DFT results

Task: estimate the LDA result for an anatase-type TiO2–GeO2 superlattice with (100) stacking (period of 2 + 2 cation planes, relaxed to zero stress) (remark: not checked against measurements).
Answer: energy relative to 0.5 anatase TiO2 + 0.5 rutile GeO2 162.7 meV per formula unit